Simulation summary

According to PBE, MoIrO4 in Cmmm (P = 20 GPa) (remark: not the ground state) has a longest distance from O to its first shell of neighbours of 1.989 Å and a change in volume of -6.632 %. At the r2SCAN level, SnZrPb2O6 in Amm2 (P = 3 GPa) shows a longest distance from O to its first shell of neighbours of 2.151 Å and a change in volume of -2.026 %. According to PBE, SrHfO3 in Cmcm (-0.5% uniaxial strain along [100]) has a longest distance from O to its first shell of neighbours of 2.089 Å and a mean transverse strain of 0.091 %. According to rev-vdW-DF2, VInPb2O6 in Pmm2 ((001)-plane biaxial strain: +2%) has a longest distance from O to its first shell of neighbours of 2.370 Å and a strain normal to the (001) plane of -3.448 %.